Within r2SCAN meta-GGA, Na2RhO2F in P-3m1 is found to have an average electron effective mass of 1.41 mₑ.